First-principles data

* monoclinic FePtNi<sub>4</sub> (C2/m, No. 12): r²SCAN net spin moment 1.04 Bohr magnetons per atom